| formula | space group | system | method | remark | result |
|---|---|---|---|---|---|
| Sc₃GaN | P6₃/mmc, No. 194 | - | DFT (LDA) | - | E_form -1.24 eV atom⁻¹ |
| ZrGeO₄ | Cmmm, No. 65 | - | hybrid DFT (HSE06) | - | computed minimum vertical band gap 3.079 eV |
| Ga4NP2As | P-4m2 | - | DFT (PBEsol) | - | E_form -0.26 eV atom⁻¹ |
| Mo2GaC MAX phase | P63/mmc | +1% biaxial strain in the (0001) plane | hybrid DFT (HSE06) | - | electronic DOS in a window of about ±0.2 eV centered on the Fermi energy 0.445 states/eV per atom; E(ε) − E(0) 1.604 meV/atom; direction-averaged in-plane stress σip (positive for tension) 1.834 GPa |
| Zn₃Ga₂O₆ | R3m, No. 160 | - | hybrid DFT (HSE06) | - | computed bandgap 2.80 eV |
| brownmillerite Ca₂Co₂O₅ | Ima2, No. 46 | - | HSEsol | not the ground state | maximum site-projected spin moment 2.953 μ_B |
| HfPbO₄ | I4₁md, No. 109 | - | PET-MAD-S 1.6 (machine-learned potential) | doubtful: the cell and its end members may not have kept one structure | PbO₂–HfO₂ mixing energy (P42/mnm endmembers as reference) 38.32 meV/atom |
| Cs₂RbRhF₆ | R3̄, No. 148 | strained +2.25% in shear between [112̄0] and [0001] | DFT (PBEsol) | - | static k value 8.6 |